Benchmark for tetragonal Mn3Ga

### Density
| source | value | notes |
|---|---|---|
| lab | 7184 kg/m³, or 7.184 g/cm³ | tetragonal, 300 K, from X-ray cell |
| DFT (PBEsol) | 8.064 g/cm³ | calculated |

### Band gap
| source | value | notes |
|---|---|---|
| lab | 0 eV | tetragonal DO22, a metal, no gap |
| r2SCAN meta-GGA | 0.00 eV | calculated |
| DFT (PBE) | 0.00 eV | calculated |
| DFT-LDA | 0.00 eV | calculated |
| DFT (PBEsol) | 0.00 eV | calculated |
| revPBE | 0.00 eV | calculated |
| rSCAN | 0.00 eV | calculated |
| revTPSS | 0.00 eV | calculated |

### Net moment
| source | value | notes |
|---|---|---|
| lab | 0.1 μB | saturation moment per atom, D0_22 |
| lab | 0.26 μB | saturation moment per atom, D022 |
| lab | 0.25 μB | saturation moment per atom, tetragonal D0_22, approximate value |
| revTPSS | 0.425 μB/atom | calculated |
| revPBE | 0.404 μB/atom | calculated |
| DFT-LDA | 0.353 μB/atom | calculated |
| r2SCAN meta-GGA | 0.468 μB/atom | calculated |
| DFT (PBE) | 0.426 μB/atom | calculated |
| rSCAN | 0.466 μB/atom | calculated |
| DFT (PBEsol) | 0.401 μB/atom | calculated |